We ran r2SCAN+rVV10 on amorphous (SiO2)0.62(CaO)0.38 (remark: a learned potential made the glass) and found that its electronic dielectric constant εel is 2.56 and its static dielectric constant is 7.49.
We ran r2SCAN+rVV10 on amorphous Si0.79B0.21O1.286N0.406 (remark: a learned potential made the glass; the cells have voids) and found that its average B Born effective charge Z* is 2.03 e, its average N Born effective charge Z* is -1.94 e, its average O Born effective charge Z* is -1.68 e and its average Si Born effective charge Z* is 3.19 e.
We ran r2SCAN+rVV10 on amorphous Ge36Sb26Se38 (remark: a learned potential made the glass; this method failed its lab check; its conductivities tend to be low) and found that its Allen-Feldman thermal conductivity at 300 K is 0.172 W/(m·K) and its thermal diffusivity κ/(ρc) at 300 K is 0.122 mm²/s.
We ran r2SCAN+rVV10 on amorphous Si0.65Al0.35O0.678N0.765 (remark: a learned potential made the glass) and found that its average Al Born effective charge Z* is 2.78 e, its average N Born effective charge Z* is -2.26 e, its average O Born effective charge Z* is -1.93 e and its average Si Born effective charge Z* is 3.20 e.